Calculations on the point defect O_N (next to 3 Sb) in SbBN2 (#164) (1/16 substitution) with DFT-LDA (remark: doubtful: it includes the strain energy of another functional's geometry) yield a ΔE_sub of -2.81 eV.

With PBE+D3(BJ), we obtain for the point defect Ga_Mg in magnesium mercury sulfide (MgHgS2) (#160) (1/7 substitution) (remark: doubtful: it includes the strain energy of another functional's geometry) a ΔE_sub of 2.02 eV.

Calculations on the point defect P_Se (site 1 of 2) in α-gold monoselenide (1/12 substitution) with r2SCAN meta-GGA (remark: doubtful: it includes the strain energy of another functional's geometry) yield a ΔE_sub of 0.84 eV.

With r2SCAN meta-GGA, we obtain for the point defect Ga_Si in WSiC2 (#186) (1/8 substitution) a ΔE_sub of 0.94 eV.

With r2SCAN meta-GGA, we obtain for Bi substituting for Ge (next to 1 Ge and 3 Si) in SiGe (Cm) (under -1% of biaxial strain in the (10-10) plane ({211} on the underlying cubic axes), 1 in 27) (remark: doubtful: it includes the strain energy of another functional's geometry) a ΔE_sub of 1.80 eV.

With PET-OMat-S (machine-learned potential), we obtain for Ge substituting for P (site 2 of 2) in Na3BP2 (P21/c) (1 in 8) a ΔE_sub of 1.94 eV.

Calculations on the point defect As_Si (next to 2 Mo, 5 Si and 3 W) in tungsten molybdenum silicide (WMoSi4) (#11) (1/16 substitution) with revPBE (remark: doubtful: it includes the strain energy of another functional's geometry) yield a ΔE_sub of 1.16 eV.

Calculations on the point defect Ga_Cd in CdZn3S3Se (#160) (1/4 substitution) with DFT-LDA (remark: doubtful: it includes the strain energy of another functional's geometry) yield a ΔE_sub of 0.90 eV.

Calculations on the point defect Sn_Ga in indium gallium antimonide (In2GaSb3) (#156) (1/4 substitution) with r2SCAN meta-GGA yield a ΔE_sub of 0.77 eV.

With rVV10, we obtain for the point defect Fe_Mo in molybdenite (molybdenum(IV) sulfide) (#194) (1/8 substitution) a ΔE_sub of 2.73 eV.

Calculations on the point defect In_Cd in alpha-cadmium(II) sulfate (1/4 substitution) with DFT (PBE) yield a ΔE_sub of 0.83 eV.

With DFT (PBE), we obtain for the point defect Sb_Te in CdHg3Se2Te2 (#35) (1/8 substitution) (remark: doubtful) a ΔE_sub of 1.02 eV.

Calculations on the point defect Zn_Hg in Ca-Hg-Bi compound CaHgBi (#216) (1/8 substitution) with DFT (PBEsol) yield a ΔE_sub of 0.24 eV.

Calculations on Au substituting for Pd (11-fold site) in Pd6GeSi2 (P31m) (1 in 18) with DFT (PBE) (remark: doubtful: it includes the strain energy of another functional's geometry) yield a ΔE_sub of 0.80 eV.

Calculations on the point defect Ti_W (site 2 of 2) in tungsten molybdenum nitride (WMoN2) (#156) (1/8 substitution) with DFT (PBEsol) yield a ΔE_sub of -2.90 eV.

With DFT (PBE), we obtain for Lu substituting for Y in YRu3AlSi (P-6m2) (1 in 6) (remark: doubtful: it includes the strain energy of another functional's geometry) a ΔE_sub of 0.15 eV.

Calculations on Ge substituting for Bi (next to 2 La, 7 Li and 1 Y) in Li6LaYBi4 (P2/m) (1 in 8) with DFT (PBE) yield a ΔE_sub of 0.70 eV.

Calculations on Hf substituting for Ti in ZrTiTe4 (P2/m) (1 in 4) with MACE-MPA-0 (machine-learned potential) (remark: doubtful: it includes the strain energy of another functional's geometry) yield a ΔE_sub of -0.39 eV.

Calculations on the point defect N_C in CSi7 (#115) (1/4 substitution) with DFT (PBEsol) (remark: doubtful) yield a ΔE_sub of -0.82 eV.

With r²SCAN+rVV10, we obtain for Ga substituting for Zn (site 1 of 3) in Mg3Zn3S5Se (P3m1) (1 in 12) (remark: doubtful: it includes the strain energy of another functional's geometry) a ΔE_sub of 1.67 eV.

With SevenNet-l3i5 (machine-learned potential), we obtain for the point defect B_C (site 3 of 3) in titanium carbide (Ti8C5) (#166) (1/10 substitution) a ΔE_sub of 1.25 eV.

With r2SCAN meta-GGA, we obtain for the point defect P_S in rhodplumsite (Rh3Pb2S2) (1/8 substitution) a ΔE_sub of 0.47 eV.

With r2SCAN meta-GGA, we obtain for O substituting for N (next to 6 Nb) in TaNb3N4 (Cm) (1 in 12) a ΔE_sub of -1.04 eV.

With PET-OMat-S+D3(BJ) (machine-learned potential), we obtain for the point defect Al_Mo (site 2 of 4) in Mo4SSe7 (#156) (1/12 substitution) a ΔE_sub of 2.35 eV.